Calculated properties

the isolated neutral Ne–Mg diatomic system (ΔE = E_pair − ΣE_atom, lowest electronic state identified) was studied in scalar-relativistic CCSD(T) (remark: not checked against measurements), where its two-body interaction energy at 2.4 Å separation equals 0.359 eV, its two-body interaction energy at 2.6 Å separation equals 0.234 eV, its two-body interaction energy at 2.8 Å separation equals 0.147 eV, its two-body interaction energy at 3 Å separation equals 0.090 eV and its two-body interaction energy at 3.25 Å separation equals 0.045 eV. an isolated pair of neutral B and Cs atoms (lowest electronic state found, relative to the separate atoms) was studied in scalar-relativistic Hartree-Fock (remark: not checked against measurements; the basis may hold a barely bound electron too tightly), where its two-body interaction energy at 0.15 Å separation equals 9044.5 eV and its two-body interaction energy at 0.45 Å separation equals 827.6 eV. Within scalar-relativistic LDA, the isolated neutral As–Hf diatomic system (ΔE = E_pair − ΣE_atom, lowest electronic state identified) (remark: not checked against measurements; lacks spin-orbit coupling, which matters here) is found to have a two-body interaction energy at 1 Å separation of 179.7 eV, a two-body interaction energy at 1.1 Å separation of 112.8 eV, a two-body interaction energy at 1.2 Å separation of 71.34 eV, a two-body interaction energy at 1.3 Å separation of 45.20 eV, a two-body interaction energy at 1.4 Å separation of 28.37 eV and a two-body interaction energy at 1.5 Å separation of 16.80 eV. Within scalar-relativistic Hartree-Fock, the isolated neutral Ni–Mo diatomic system (ΔE = E_pair − ΣE_atom, lowest electronic state identified) (remark: not checked against measurements) is found to have a two-body interaction energy at 2 Å separation of 3.568 eV and a two-body interaction energy at 2.2 Å separation of 1.846 eV. an isolated pair of neutral Na and Sc atoms (lowest electronic state found, relative to the separate atoms) was studied in scalar-relativistic MP2 (remark: not checked against measurements), where its two-body interaction energy at 2.6 Å separation equals 0.722 eV and its two-body interaction energy at 2.8 Å separation equals 0.378 eV. Within scalar-relativistic r2SCAN, an isolated pair of neutral Ni and Rb atoms (lowest electronic state found, relative to the separate atoms) (remark: not checked against measurements) is found to have a two-body interaction energy at 0.25 Å separation of 10542.1 eV, a two-body interaction energy at 0.3 Å separation of 6933.6 eV, a two-body interaction energy at 0.35 Å separation of 4587.6 eV, a two-body interaction energy at 0.4 Å separation of 3173.2 eV, a two-body interaction energy at 0.45 Å separation of 2280.4 eV and a two-body interaction energy at 0.5 Å separation of 1664.6 eV. Within scalar-relativistic ωB97M-V, the isolated neutral F–Se diatomic system (ΔE = E_pair − ΣE_atom, lowest electronic state identified) (remark: not checked against measurements) is found to have a two-body interaction energy at 1 Å separation of 39.07 eV, a two-body interaction energy at 1.1 Å separation of 20.33 eV, a two-body interaction energy at 1.2 Å separation of 9.470 eV, a two-body interaction energy at 1.3 Å separation of 3.227 eV, a two-body interaction energy at 1.4 Å separation of -0.296 eV and a two-body interaction energy at 1.5 Å separation of -2.198 eV. the isolated neutral N–Nb diatomic system (ΔE = E_pair − ΣE_atom, lowest electronic state identified) was studied in scalar-relativistic MP2 (remark: not checked against measurements), where its two-body interaction energy at 1.4 Å separation equals -4.271 eV and its two-body interaction energy at 1.5 Å separation equals -6.178 eV. Within scalar-relativistic PBE0, the isolated neutral Rb–Te diatomic system (ΔE = E_pair − ΣE_atom, lowest electronic state identified) (remark: not checked against measurements) is found to have a two-body interaction energy at 0.7 Å separation of 974.3 eV, a two-body interaction energy at 0.8 Å separation of 592.0 eV, a two-body interaction energy at 0.9 Å separation of 372.2 eV, a two-body interaction energy at 1 Å separation of 244.4 eV, a two-body interaction energy at 1.1 Å separation of 165.9 eV and a two-body interaction energy at 1.2 Å separation of 114.8 eV. Within scalar-relativistic ωB97M-V, an isolated pair of neutral Be and Ba atoms (lowest electronic state found, relative to the separate atoms) (remark: not checked against measurements) is found to have a two-body interaction energy at 0.9 Å separation of 85.77 eV, a two-body interaction energy at 1 Å separation of 59.78 eV, a two-body interaction energy at 1.1 Å separation of 41.75 eV, a two-body interaction energy at 1.2 Å separation of 29.03 eV, a two-body interaction energy at 1.3 Å separation of 20.27 eV and a two-body interaction energy at 1.4 Å separation of 14.33 eV. Within scalar-relativistic LDA, the isolated neutral Ge–Br diatomic system (ΔE = E_pair − ΣE_atom, lowest electronic state identified) (remark: not checked against measurements) is found to have a two-body interaction energy at 0.6 Å separation of 1007.0 eV, a two-body interaction energy at 0.7 Å separation of 562.9 eV, a two-body interaction energy at 0.8 Å separation of 322.3 eV, a two-body interaction energy at 0.9 Å separation of 194.6 eV, a two-body interaction energy at 1 Å separation of 122.4 eV and a two-body interaction energy at 1.1 Å separation of 78.62 eV. Within scalar-relativistic PBE0, the isolated neutral S–Cr diatomic system (ΔE = E_pair − ΣE_atom, lowest electronic state identified) (remark: not checked against measurements) is found to have a two-body interaction energy at 0.5 Å separation of 802.8 eV, a two-body interaction energy at 0.6 Å separation of 473.1 eV, a two-body interaction energy at 0.7 Å separation of 290.0 eV, a two-body interaction energy at 0.8 Å separation of 173.7 eV, a two-body interaction energy at 0.9 Å separation of 103.9 eV and a two-body interaction energy at 1 Å separation of 64.00 eV.